DFT results

## Tb$_5$Zn$_4$Tl (space group P4/mmm, #123)
r2SCAN meta-GGA results
remark: 4f moments left out; the magnetic order is undecided
magnetization M: 0.01 Bohr magnetons per atom

## Hf$_5$Sb$_3$(11-22) surface (space group P6$_3$/mcm, #193)
r2SCAN meta-GGA results
surface energy per unit area: 1.15 J/m2

## Bi2AlS4Br (space group C2/m), (001) surface
r2SCAN+D4 results
surface energy per unit area: 0.30 J/m2

## C40 VSi2 (space group P6422), elements: metals
r2SCAN meta-GGA results
minimum swap energy ΔE$_{swap}$ over pairs of unlike atoms: 4.19 eV

## Cu2MgSnSe4 (space group I-42m)
r2SCAN+rVV10 results
enthalpy of formation: -0.60 eV atom⁻¹

## HgBeSe$_2$(103) surface (space group I-42d, #122)
r2SCAN meta-GGA results
surface energy per unit area: 0.44 J/m2

## Mg$_{15}$TaSi$_{16}$O$_{48}$ (space group Cm, #8)
r2SCAN meta-GGA results
remark: the magnetic order is undecided
max. atomic moment: 0.34 Bohr magnetons
volume magnetization μ$_{0M}$: 0.02 T
energy of the lowest non-ferromagnetic order relative to the ferromagnetic state: 0.0 meV per magnetic atom

## NbSi(111) surface (space group Cmcm, #63)
r2SCAN meta-GGA results
E$_{vac}$ − E$_F$: 4.45 eV

## Co$_3$Ga$_4$(PO$_4$)$_6$ (space group P-1, #2)
r2SCAN+U results
enthalpy of formation: -2.27 eV atom⁻¹

## SmIrIn$_2$ (space group Cmcm, #63)
r2SCAN meta-GGA results
density: 10.63 g/cm^3
energy relative to competing phases: -4 meV per atom
DOS(E$_F$): 0.58 per eV per atom

## RuO$_4$ (space group C2/c, #15)
r2SCAN+rVV10 results
modulus of rigidity: 12 GPa
Young's modulus: 28 GPa

## NdNiGa(101) surface (space group Pnma, #62), spin-paired calculation
r2SCAN meta-GGA results
surface energy per unit area: 0.97 J/m2

## Ti$_2$VO$_5$ (space group Cmcm, #63)
r2SCAN meta-GGA results
enthalpy of formation: -3.09 eV atom⁻¹

## ordered CdTe$_{0.75}$Se$_{0.25}$ (space group I-42m, #121)
DD-r2SCANH with spin-orbit coupling results
calculated band gap: 1.55 eV

## Sc5Rh2 (space group P63/mmc)
r2SCAN meta-GGA results
max. atomic moment: 0.26 Bohr magnetons
volume magnetization μ$_{0M}$: 0.11 T
absolute spin polarisation at the Fermi level: 20 %

## Cd$_2$SnO$_4$ (space group R-3, #148)
HSE06 hybrid DFT results
calculated minimum direct band gap: 1.96 eV
calculated electronic band gap E$_g$ with SOC included: 1.96 eV

## CdGeN$_2$(110) surface (space group Pmc2$_1$, #26)
r2SCAN meta-GGA results
surface energy per unit area: 1.29 J/m2

## Cd$_2$Zn$_2$TeSe$_3$ (space group C2, #5)
r2SCAN meta-GGA results
clamped-ion permittivity ε$_∞$ computed with the r2SCAN functional: 6.88

## NiMo$_2$S$_4$ (space group P-3m1, #164)
r2SCAN+rVV10 results
E$_{exf}$ per unit area: 25.6 meV/Å^2

## B2 PdIn(111) surface
r2SCAN meta-GGA results
surface energy per unit area: 1.01 J/m2

## Y2Mn2O7 (space group Fd-3m)
r2SCAN meta-GGA results
density: 5.47 g/cm^3
energy relative to competing phases: -76 meV per atom
cohesive energy: 6.09 eV atom⁻¹

## Cu$_3$ScSe$_3$(0001) surface (space group R-3, #148)
r2SCAN meta-GGA results
surface energy per unit area: 0.31 J/m2

## MgZrO$_3$ (space group R3c, #161)
HSE06 hybrid DFT results
magnetization M: 0.00 Bohr magnetons per atom

## BaThV$_2$O$_8$ (space group I-4m2, #119)
HSE06 hybrid DFT results
calculated minimum direct band gap: 4.52 eV
calculated electronic band gap E$_g$ with SOC included: 4.45 eV